{"compound": "Cu1 Nb2 Te4", "space_group": "Pm", "method": "DFT-r2SCAN", "wavelength (dip in reflectance) [nm]": 720, "reflectance (dip in reflectance) [%]": 34}
{"compound": "PbTiO3-type Bi2ZnVO6", "method": "r2SCAN+U", "mean electron effective mass [m_e]": 0.41}